{"compound": "ordered Cd0.5Hg0.5Te", "space_group": "No. 156", "system": "(11-20) surface plane, 6.9 Å thin film", "method": "PBE+D3", "electron affinity [eV]": 3.81}
{"compound": "ordered SnSe0.5S1.5", "space_group": "No. 164", "system": "two-dimensional crystal, 2-layer-thick film", "method": "PET-OMat-S+D3(BJ) (machine-learned potential)", "cleavage energy [J/m²]": 0.34}
{"compound": "CrMoCN", "space_group": "No. 187", "system": "N_i^× defect, 32-atom supercell, elemental reference states", "method": "PBE", "remark": "doubtful: it includes the strain energy of another functional's geometry", "defect formation energy [eV]": 4.41}
{"compound": "ScPO4", "space_group": "No. 82", "method": "r2SCAN", "energy of formation [eV per atom]": -3.02}
{"compound": "ordered PtSe0.25S1.75", "space_group": "No. 156", "system": "two-dimensional crystal, 2-layer-thick film", "method": "PBE+D3(BJ)", "calculated band gap [eV]": 0.66}
{"compound": "Fe2CoNi", "space_group": "No. 119", "system": "(100) surface plane, 6.9 Å thin film", "method": "MACE-MPA-0 (machine-learned potential)", "surface energy [J/m²]": 2.37}
{"compound": "Al3BP4", "space_group": "No. 8", "system": "(010) surface plane, 7.4 Å thin film", "method": "PBE", "mean distance to the nearest neighbour [Å]": 2.156, "distance between the film's outermost nuclei [Å]": 6.640, "shortest distance between two atoms [Å]": 1.922}
{"compound": "HfNi2Sb", "space_group": "P63/mmc", "method": "RPBE", "remark": "doubtful: it includes the strain energy of another functional's geometry", "energy of formation [eV per atom]": -0.43}
{"compound": "ScAlN2", "space_group": "P4/mmm", "system": "neutral N vacancy (next to 2 Al and 4 Sc), 32-atom cell, from the pure elements", "method": "PET-OMat-S (machine-learned potential)", "defect formation energy [eV]": 3.53}
{"compound": "CdZnS2", "space_group": "R3m", "system": "neutral Cd vacancy, 28-atom cell", "method": "PBE", "mean outward shift of the defect site's first shell of neighbours [Å]": -0.157, "largest shift of a host atom [Å]": 0.237}
{"compound": "ordered Cs0.5Rb0.5H", "space_group": "No. 166", "method": "RPBE", "remark": "doubtful: it includes the strain energy of another functional's geometry", "energy of formation [eV per atom]": -0.08}
{"compound": "Mg2CdPI2Cl", "space_group": "No. 123", "method": "r2SCAN", "remark": "doubtful", "density of states within about 0.4 eV of the Fermi level [states/eV per atom]": 0.066}